DFT results

## SnTe(100)/KBr(100) interface
r2SCAN+rVV10 results
work of separation: 0.328 J/m²
shortest distance across: 3.48 Å
interface dipole: 0.917 eV

## LiF(100)/Bi2O2Te(112) junction
r2SCAN+rVV10 with HSE06 band edges results
valence offset (film less substrate): -5.20 eV
conduction offset (film less substrate): 6.45 eV

## Ti3AlN(111)/MgTiO3(0001) interface
r2SCAN+rVV10 results
remark: this method failed a lab check: work of separation
work of separation: 2.23 J/m²

## Nb(110)/La2O2S(0001) interface, lattice match 2
r2SCAN+rVV10 results
remark: this method failed a lab check: work of separation
work of separation: 1.68 J/m²

## Re deposited on Ga2AsP(001)
r²SCAN results
interface energy: 1.40 J/m²

## amorphous Hf0.8Al0.2O1.16N0.5/4H-SiC stack
r²SCAN results
remark: a learned potential made the glass
insulator density: 8.58 g/cm³
insulator's optical permittivity: 4.80

## Al0.8125Ga0.1875N/GaN on GaN(0001)
HSE06 + SOC results
remark: this method failed a lab check: barrier for holes
hole barrier from the first layer into the second: -0.427 eV

## SrO(100)/AlInP2(112) [zincblende (110)] interface, lattice match 2
r2SCAN+rVV10 results
work of separation: 0.564 J/m²
shortest distance across: 1.74 Å
interface dipole: -1.50 eV

## TiSb2(101)/NiSi2(111) interface
r2SCAN+rVV10 results
work of separation: 1.57 J/m²
shortest distance across: 2.50 Å
contact potential: -0.302 eV

## PrPt2(111)/MoP(0001) interface
r2SCAN+rVV10 results
work of separation: 3.70 J/m²
shortest distance across: 2.41 Å
contact potential: -1.86 eV

## tetragonal PbTiO3(100) contacted by Rh2P(110), lattice match 2
r2SCAN+rVV10 with HSE06 band edges results
remark: this method failed a lab check: a barrier's change between two metals on one substrate
electron barrier: 0.761 eV
hole barrier: 2.10 eV

## Fm-3m NdSe(100) on Fm-3m Ag(100)
r2SCAN+rVV10 results
work of separation: 1.39 J/m²
shortest distance across: 3.26 Å
contact potential: -1.53 eV

## PtGeSe(010)/PbS(100) interface
r2SCAN+rVV10 results
work of separation: 0.508 J/m²
shortest distance across: 3.10 Å
interface dipole: 0.512 eV

## Al3Ni on amorphous HfO2
r²SCAN results
remark: a learned potential made the glass
work function of the parted electrode: 4.15 eV
unrelaxed work of separation: 1.76 J/m²

## Yb(110)/BP(110) interface, lattice match 3
r2SCAN+rVV10 results
remark: this method failed a lab check: work of separation
work of separation: 2.44 J/m²

## Sr3As4(010)/GaAs(110) interface
r2SCAN+rVV10 results
work of separation: 0.881 J/m²
shortest distance across: 2.50 Å
interface dipole: -1.26 eV